Simulation summary

W/TiN/W sandwich with bcc (110) leads and ~10 Å of melt-quenched TiN, lowest total energy among 3 small samples, stack order bottom → top, close-packed rows aligned parallel; r²SCAN (remark: a learned potential made the glass; the film is partly ordered); mean Bader charge of the interlayer's Ti atoms: 1.58 e; mean Bader charge of the interlayer's N atoms: -1.73 e
zircon-type HfSiO4, arsenic at the oxygen position (As_O); r2SCAN with HSE06 band edges (remark: such peaks were too low in GaN; this method missed its lab check on levels); peak emission energy Eem for hole capture at charge -1 (if radiative): 3.27 eV
tetragonal P42/nmc HfO2 with Y substituting 12.5% of the cation sites and charge-compensating vacancies on 3.12% of the O sites, 0% biaxial strain relative to the polar phase's (001) plane, lowest-energy orientation for this phase, one Hf28Y4O62 SQS cell; r2SCAN+rVV10 (remark: the tetragonal cell is distorted, and is tetragonal only on average); V per cation: 33.80 Å3; average biaxial film stress σf (compressive negative): 0.6 GPa
Al2O3/Si(001) stack, O atom (bonded to 1 Si at 1.68 Å and 2 Al at 1.84 to 2.10 Å; 1.8 Å from the defect's centre; 1.2 Å into the amorphous Al2O3 from the interface) at an O vacancy (charge 0; 0.2 Å into the amorphous Al2O3 from the interface) in a stack; PBEsol ΔSCF on HSE06 geometries (remark: atoms' shifts narrowly missed their lab check; one small model of the interface; includes a wider rearrangement of the stack); O 1s core-level shift with respect to the mean binding energy in the interior of a-Al2O3 without the defect: -0.23 eV; O 1s initial-state shift with respect to the average binding energy in the interior of the amorphous Al2O3 without the defect: 0.64 eV; final-state shift ΔEFS(O 1s) vs. the mean line inside a-Al2O3 without the defect: -0.87 eV
the gas-phase reaction TeBr → Te + Br; CCSD(T)//PBE0-D3(BJ) (remark: spin-orbit coupling is treated only roughly); bond dissociation enthalpy (BDE) at 298 K: 211.3 kJ mol⁻¹
Ir (#225), freestanding (110) thin film (t = 1.09 nm), 8 atomic layers thick, top surface covered by an ordered fluorine overlayer at 9.5 atoms nm⁻²; r²SCAN (remark: magnetic here, unlike the bulk, perhaps spuriously; functionals differ widely on its moments); density of states at the Fermi energy per conductor atom: 1.04 states/(eV atom)
NaPd3Si2 (#44), r²SCAN geometry, c < a < b setting; GGA-PBEsol; vF (Fermi-surface average): 5.42 ×10⁵ m/s
monoclinic HfO2 of space group P21/c doped with La (6.25% of cation sites) and Ce (3.12% of cation sites), compensated by vacancies on 1.56% of O sites, relaxed lattice parameters and positions (zero stress), one Hf29La2CeO63 SQS, no configurational averaging; r2SCAN+rVV10 (remark: not checked against measurements); Hill-averaged bulk modulus: 168 GPa; polycrystalline shear modulus in the Hill approximation: 94 GPa
a-Si3N4 surface bearing 4.3 NH2 groups and 4.3 NH groups per nm², reaction N-H* + Hf(NMe2)4 → N-Hf(NMe2)3* + HNMe2 (Hf(NMe2)4 = tetrakis(dimethylamido)hafnium) at a full inhibitor layer of CF3COOH (bound by CF3COOH + NH2* → C2O2F3* + NH3; 3.4 per nm²), 1.16 nm² slab cell, gas phase at 10 Pa; transition-state theory on optB88-vdW//r2SCAN+rVV10 (remark: not checked against measurements; its edge-sharing tetrahedra may be unusually reactive; one patch of a glass that a learned potential made; the slab has a lower form; with estimated vibrations); lg(r_net / s⁻¹) per site, competing pathways excluded, T = 150 °C: -11.5; lg(r_net / s⁻¹) per site, competing pathways excluded, T = 250 °C: -10.5; lg(r_net / s⁻¹) per site, competing pathways excluded, T = 350 °C: -9.8
gaseous RuCl2Br⁺, triplet, cation of: bromodichlororuthenium; ωB97M-V//ωB97X-D3(BJ) (remark: the singlet is spin-contaminated, so the true gap is probably about twice this; a ground state's spin is unsure); electronic energy difference (singlet minus triplet): 0.34 eV
the gas-phase dissociative ionization e⁻ + AsHMe → AsMe + H⁺ + 2 e⁻; CCSD(T)//ωB97X-D3(BJ) (remark: not checked against measurements); thermochemical threshold at 0 K: 16.46 eV
an isolated pair of neutral N and Sb atoms, lowest electronic state found, relative to the separate atoms; scalar-relativistic r2SCAN (remark: not checked against measurements); potential energy of interaction with the atoms 0.15 Å apart: 11635.0 eV; potential energy of interaction with the atoms 0.2 Å apart: 6753.4 eV; potential energy of interaction with the atoms 0.25 Å apart: 4185.3 eV; potential energy of interaction with the atoms 0.3 Å apart: 2746.7 eV; potential energy of interaction with the atoms 0.35 Å apart: 1903.5 eV; potential energy of interaction with the atoms 0.4 Å apart: 1375.8 eV
amorphous HfO2 with 6.7 OH per nm², reaction [C4H9O3P]H* + Hf(NEtMe)4 → [C4H9O3P]Hf(NEtMe)3* + HNEtMe (Hf(NEtMe)4 = tetrakis(ethylmethylamido)hafnium) at a full inhibitor layer of butylphosphonic acid (bound by BuPO3H2 + OH* → PC4H10O3* + H2O; 3.3 per nm²), less one molecule per cell,, 1.19 nm² cell; ωB97M-V//r2SCAN+rVV10 (remark: not checked against measurements; one patch of a glass that a learned potential made; other bonds change too; the separated products may be too high); overall reaction energy, separated reactants to separated products: -1.36 eV
ZnInGaO4 (#160), iron interstitial (Fe_i), ordered structure, charge state +3, 5 unpaired electrons; r²SCAN; Fe–Zn distance to the 3 nearest Zn neighbors: 2.47 Å; Fe–Zn bond-stretching stiffness for each of the 3 Zn atoms closest to Fe: 6.2 eV/Å²
Si(GeH3)(SiH3)(OH)-SiH3/H2O etch reaction (SiGe cluster model, Si-Si bond breaking, aqueous), +3 explicit H2O, pure H2O, direct, no adduct; LC-ωPBE-D3(BJ)/SMD//B3LYP-D4 (remark: this method missed its lab check); relative Gibbs energy of the pre-reactive complex (25 °C, separated reactants as zero): 10.0 kJ mol⁻¹; Gibbs energy of activation Δ‡G at 25 °C for step 1 (silicon–oxygen bond formation, silicon–silicon bond cleavage and hydrogen transfer) referenced to the separated reactants: 122.9 kJ mol⁻¹; intermediate free energy referenced to the free reactants (bond broken, entering group bonded to the centre, 25 °C): 110.8 kJ mol⁻¹; ΔG of TS2 vs. separated reactants (H transfer, 25 °C): 110.2 kJ mol⁻¹; G(product complex) − G(separated reactants) at 25 °C: -64.5 kJ mol⁻¹
diamond cubic Si (Fd-3m), Sn on Si's site next to interstitial N, charge 0, spin 1/2, about Cs symmetry, nucleus: Si with 1 N at 1.76 Å and 3 Si at 2.33 to 2.44 Å, 3.05 Å from the atom with the most spin; HSE (remark: sensitive to the k-mesh; the isotropic part lacks core polarization); ²⁹Si isotropic hf coupling (Axx + Ayy + Azz)/3: -43.1 MHz; b(²⁹Si) (A∥ = a + 2b): -0.67 MHz
initially clean rutile TiO2(110) with 3.5 O atoms per nm² each replaced by 2 Br atoms, reaction O(surface) + 2 HBr(g) → 2 Br(surface) + H2O(g), 1.15 nm² supercell; rev-vdW-DF2//r2SCAN+rVV10 (remark: not checked against measurements; sensitive to the slab's thickness); integral reaction energy at this coverage, averaged from zero coverage: -0.72 eV; interval-averaged reaction energy (coverage from 2.6/nm² to the current coverage): -0.20 eV
gaseous GaMe(SH), name: methyl(sulfanyl)gallium; binary-encounter-Bethe (BEB) theory on Hartree-Fock orbitals with an ωB97M-V threshold (remark: not checked against measurements); σ_ion (total, electron impact, 8 eV): 0.0553 Å²; σ_ion (total, electron impact, 10 eV): 0.374 Å²; σ_ion (total, electron impact, 12 eV): 1.12 Å²; σ_ion (total, electron impact, 15 eV): 2.40 Å²; σ_ion (total, electron impact, 20 eV): 4.89 Å²; σ_ion (total, electron impact, 30 eV): 7.89 Å²
the aqueous cleavage of the Si-O bond of Si(OSiH3)3-OH (a cluster model of SiO2) by water, 3 further explicit waters, in pure water, associative path; LC-ωPBE-D3(BJ)/SMD//B3LYP-D4 (remark: this method missed its lab check); relative Gibbs energy of the pre-reactive complex (25 °C, separated reactants as zero): 15.4 kJ mol⁻¹; ΔG of the first intermediate (adduct) vs. separated reactants at 25 °C: 58.4 kJ mol⁻¹; relative Gibbs energy of the adduct INT2 (25 °C, separated reactants as zero): 81.0 kJ mol⁻¹; free energy of adduct intermediate IM3 with respect to the isolated reactants at 25 °C: 58.5 kJ mol⁻¹; G(product complex) − G(separated reactants) at 25 °C: 17.0 kJ mol⁻¹
amorphous In-Ga-Zn oxide (In:Ga:Zn = 1:2:1), O atom (neighbours Ga at 1.83 Å (which has 3 O), Ga at 1.87 Å (4 O), Zn at 2.02 Å (4 O); 3.07 Å from the defect) at an O vacancy (charge +1; the missing O was bonded to 3 Ga; nearest metals Ga at 1.7 Å, Ga at 1.9 Å, Ga at 2.6 Å, Ga at 3.4 Å and Zn at 3.4 Å); HSE06 on r2SCAN geometries (remark: not checked against measurements; a learned potential made the glass; this form is never the stable one in HSE06); A_iso(¹⁷O): -30.0 MHz; ¹⁷O hyperfine tensor eigenvalue closest to zero: -16.0 MHz; principal ¹⁷O HFCC (middle in magnitude): -16.2 MHz; largest-magnitude principal component of the oxygen-17 hyperfine interaction: -57.7 MHz
Ni at the Σ9 (221)[1-10] symmetric tilt grain boundary in fcc Rh, one solute atom per 0.87 nm²; r²SCAN (remark: only its sign was checked against measurements; the host has moments that may be an artifact); effect of solute on work of separation, per solute atom, Rice-Wang (positive = cohesion-enhancing, negative = embrittling), ground-state solute site on either fracture surface: -0.23 eV; W_sep(segregated) − W_sep(clean), solute at the lowest-energy site on either fracture surface: -0.04 J/m2
Nb2Se3 (P21/m), r2SCAN structure, axes b < a < c; GGA-PBEsol; product of bulk resistivity and electron mean free path ρ0λ (constant λ, conductivity averaged over directions): 37.6 ×10⁻¹⁶ Ω m²
gaseous Nb(NtBu)(NEt2)3, name: (tert-butylimido)tris(diethylamido)niobium (TBTDEN); ωB97X-D3(BJ); zero-point vibrational energy: 14.880 eV
amorphous In-Zn oxide (In:Zn = 1:1), O atom (bonded to 1 In and 3 Zn at 1.95 to 2.14 Å), defect-free, quenched sample 2; LAK on r2SCAN geometries (remark: such values missed their lab check; a learned potential made the glass); C_Q(¹⁷O): -1.68 MHz